Calculated properties

crystal & system & method & remark & result \\
\hline
a-InGaZnO$_{4}$ at a low density of 5.53 g/cm³ & O atom (neighbours Ga at 1.85 Å (which has 5 O), Zn at 1.97 Å (5 O), Zn at 1.98 Å (5 O); 2.31 Å from the defect) with the most spin in its sphere at interstitial H (charge 0; as H on metal; nearest metals Zn at 1.8 Å, Zn at 1.8 Å, Zn at 2.8 Å, Ga at 3.1 Å and Ga at 3.1 Å) & r2SCAN & a learned potential made the glass; the structure isn't a minimum in HSE06; this form is never the stable one in HSE06 & ¹⁷O isotropic hfcc -41.0 MHz; oxygen-17 principal hyperfine parameter A of smallest magnitude -3.0 MHz; ¹⁷O hyperfine coupling A$_{yy}$ (intermediate-magnitude principal value) -3.0 MHz; largest-magnitude ¹⁷O A-tensor principal component -116 MHz \\
clean NiAl(110) slab & surface Al atom (bonded to 6 Ni and 3 Al, and to N of the adsorbate; 0.2 Å above the adsorbate-free surface's top heavy atom) beside intact adsorbed SiH3(NMe2), coverage 1.08 per nm² & r2SCAN on r2SCAN+rVV10 geometries & - & ground-state QTAIM charge of Al 1.79 e; Q$_{Bader}$ of Al (final state, incl. core-hole charge) 0.37 e \\